We ran LAK with a full core hole on r2SCAN geometries on an O atom (of a hydroxyl; neighbours Ga at 1.98 Å (which has 5 O), In at 2.21 Å (5 O), In at 2.54 Å (6 O); H at 0.975 Å; 0.98 Å from the defect) at interstitial H (charge +1; as a hydroxyl; nearest metals Ga at 2.5 Å, In at 2.7 Å, In at 2.8 Å, Ga at 3.1 Å and In at 3.1 Å) in amorphous InGaZnO₄ (smeared by 1 eV, energy axis anchored to the peak position measured for ZnO) (remark: not checked against measurements; a learned potential made the glass) and found that its O K-edge XAS peak cross-section (1st of 2 peaks) is 1.86 Mb and its O K-edge XAS peak cross-section (peak 2 of 2) is 0.40 Mb.